Simulation summary

| Crystal | Space group | Theory | per-atom electron population of the occupied Pb(6s) states | Occupied Pb 6s band centre relative to the VBM [eV] | per-atom electron population of the occupied Pb(6p) states | Occupied Pb 6p band centre relative to the VBM [eV] | per-atom electron population of the occupied V(3d) states | Occupied V 3d band centre relative to the VBM [eV] |
|---|---|---|---|---|---|---|---|---|
| Pb2VO(AsO4)2 | P2_1/c | r2SCAN+U | 1.9 | -5.85 | 0.8 | -4.16 | 2.9 | -3.48 |